Calculated properties

## B2SiV5 in Fmmm, oxygen at the boron position (O_B), 1 out of 8
TPSS results
remark: doubtful: it includes the strain energy of another functional's geometry
substitution energy: -0.66 eV

## AlInSb2 in P-4m2, nickel at the aluminum position (Ni_Al), -2.25% (001) epitaxial strain, dopant fraction 1/8
PBEsol results
substitution energy: 0.88 eV